Calculated properties

At the PBE0 level, rock salt TlCl in Fm-3m shows a calculated minimum direct band gap of 3.648 eV. In the lab, TlCl (Pm-3m) shows a smallest direct gap of 3.42 eV.
According to SevenNet-0 (machine-learned potential), NiCu₂ in C2/m (remark: without LO-TO splitting) has a maximum zone-center phonon frequency (no LO-TO splitting) of 249 cm-1.
At the DFT-r2SCAN level, Ge₃TiO₈ in Pmmm shows a density of 5.671 g/cm3, a nearest-neighbor distance averaged over all atoms of 1.889 angstrom, a lattice parameter a of 2.881 angstrom, a b-axis length of 6.317 angstrom, a lattice constant c of 6.336 angstrom and a mean Ti-site bond distance (CN = 6) of 1.935 angstrom.
According to DFT-HSE06, stannite Cu2HgGeS4 in I-42m has a calculated band gap of 1.12 eV. In the lab, Cu2HgGeS4 (high-temperature orthorhombic, Pmn21) shows a band gap of 1.6 eV.
At the G0W0+BSE level, SrO2 in Cmcm (+2.25% uniaxial strain along [001], other dimensions held) shows a binding energy E_b of the lowest-energy direct exciton of 2.514 eV and a BSE refractive index at 589 nm of 1.650.
At the DFT-r2SCAN level, Hf4RhCu in P4/mmm shows a density of 13.07 g/cm3, a nearest-neighbor distance averaged over all atoms of 2.830 angstrom, a lattice parameter a of 3.209 angstrom, a lattice constant c of 10.86 angstrom and a mean Cu-site bond distance (CN = 12) of 2.966 angstrom.
At the DFT-r2SCAN level, ordered InP₀.₆As₀.₄ in I-4m2 shows a lattice parameter a of 4.235 angstrom, a lattice constant c of 29.90 angstrom, a density of 5.060 g/cm3 and a nearest-neighbor distance averaged over all atoms of 2.581 angstrom.
According to HISS, YSi₂ in P6/mmm has a calculated band gap of 0.00 eV. When YSi2 (phase not stated) is measured, the band gap is 0 eV (metallic, no gap).
At the rev-vdW-DF2 level, Mg₂HgCd₂S₅ in I-4m2 (P = 1.5 GPa) shows a calculated band gap of 1.06 eV.
According to rVV10, Sr₂Ag₂Al in Immm has a mean atomic volume of 27.7 Å3/atom.
According to PBEsol on HSE06 bands with spin–orbit coupling, ZnSiN₂ in R-3m (remark: doubtful) has an isotropically averaged electron mobility μ_e at room temperature of 135.2 cm2/V·s, an electron mobility (⊥ c, 300 K) of 130.0 cm2/V·s and an electron mobility along the c axis at room temperature of 145.7 cm2/V·s.
At the DFT-HSE06 level, ZrSnO₄ in C2/m shows a calculated band gap of 5.16 eV.